DFT results

| Compound | Symmetry | System | Functional | Refractive index at 300 nm (for photon energies below the direct gap) | Birefringence at 300 nm (if below the direct band gap) |
|---|---|---|---|---|---|
| LuInF<sub>6</sub> | No. 225 | gap: HSE06, wavelength: 300, thickness: 500 | r2SCAN with independent particles and HSE06's gap, at 300 nm | 1.40 | 0.000 |